First-principles data

With r²SCAN+rVV10, we obtain for W₃Te₄S₂ [P3m1, no. 156] a crystallographic density Dx of 8.82 g/cm³.
With r2SCAN meta-GGA, we obtain for Pd₃S [I4̄, no. 82] a crystallographic density Dx of 9.75 g/cm³. As measured, Pd3S (orthorhombic high-temperature phase, Ama2) has a density of 9.57 g/cm³ (quenched, X-ray).
Calculations on Ti3IrC [Imma] with r2SCAN meta-GGA yield a crystallographic density Dx of 8.21 g/cm³.
With r2SCAN meta-GGA, we obtain for K₃FeO₂ [P4₁2₁2, no. 92] a crystallographic density Dx of 2.56 g/cm³.
With r²SCAN+U, we obtain for Ra₃CoO₅ [I4/mcm, no. 140] a crystallographic density Dx of 8.10 g/cm³ and a formation energy with SOC of -2.275 eV atom⁻¹.
Calculations on Ba₂Ti₂F₁₁ [P3₂21, no. 154] with r²SCAN+U yield a crystallographic density Dx of 4.36 g/cm³.
With r2SCAN meta-GGA, we obtain for Sr₃LaIr₈ [R3m, no. 160] a crystallographic density Dx of 14.1 g/cm³.
With r2SCAN meta-GGA, we obtain for Ag₇ZnAl₄ [C2/m, no. 12] a crystallographic density Dx of 7.93 g/cm³.
With r²SCAN+rVV10, we obtain for Y2C electride [R-3m] a crystallographic density Dx of 4.58 g/cm³.
With r2SCAN meta-GGA, we obtain for Ba₂GaGe₃ [Fmmm, no. 69] a crystallographic density Dx of 5.58 g/cm³.
Calculations on La₄IrPd [P2₁/m, no. 11] with r2SCAN meta-GGA (remark: elastically unstable) yield a crystallographic density Dx of 7.92 g/cm³.
Calculations on Ce₂SiS₅ [P2₁/c, no. 14] with r2SCAN meta-GGA yield a crystallographic density Dx of 4.23 g/cm³. Experiment gives Ce2SiS5 (P21/c) a density of 4.28 g/cm³ (monoclinic, X-ray density).